Calculated properties

## In6P4SbAs (C222)
mTASK results
CBM effective mass: 0.08 m_e

## ordered Tl$_{2}$CSe$_{0.5}$S$_{2.5}$ (C2, #5)
mBEEF results
remark: doubtful
CBM effective mass: 2.26 m_e

## Ba2In2O5 (C2/m)
HSE06 hybrid DFT results
CBM effective mass: 0.33 m_e

## ordered CsMg$_{0.5}$Cd$_{0.5}$Sb$_{0.75}$As$_{0.25}$ (Fmm2, #42)
DFT (PBEsol) results
remark: doubtful: the gap is so narrow that the bands may be inverted
CBM effective mass: 0.16 m_e

## Ca3SiO (Imma)
r2SCAN meta-GGA results
CBM effective mass: 0.08 m_e

## LuScS2Br2 (Pmm2), sheet, 2 layers
MS-B86bl results
CBM effective mass: 1.19 m_e

## Pt1 S4 Se2 Sn2 (Cm, #8)
HISS results
remark: doubtful
CBM effective mass: 1.22 m_e

## HfZrS2Se2 (Cm), sheet, 2 layers
rVV10 results
remark: doubtful
CBM effective mass: 0.49 m_e

## As1 Ba1 (P$\bar{6}$2m, #189)
r2SCAN meta-GGA results
CBM effective mass: 0.28 m_e

## ordered HfS$_{0.5}$Se$_{1.5}$ (P2$_{1}$/m, #11), 2D sheet, 1 layer
r2SCAN+D3(BJ) results
remark: doubtful
CBM effective mass: 0.39 m_e

## Cs1 Pd1 Rb1 Se2 (C2/m, #12)
r2SCAN meta-GGA results
CBM effective mass: 0.80 m_e

## N6 Zn1 (C2, #5)
r2SCAN meta-GGA results
remark: doubtful
CBM effective mass: 1.38 m_e

## Ge1 Os1 (P2$_{1}$3, #198)
r2SCAN meta-GGA results
remark: doubtful
CBM effective mass: 2.55 m_e

## Hg2 Mg1 S3 (Imm2, #44)
r2SCAN meta-GGA results
CBM effective mass: 0.13 m_e

## Br4 Ca1 Rb2 (C2/m, #12)
r2SCAN meta-GGA results
CBM effective mass: 0.38 m_e

## At1 Hf1 N1 (Pmmn, #59), 2D sheet, 2 layers
rev-vdW-DF2 results
CBM effective mass: 0.26 m_e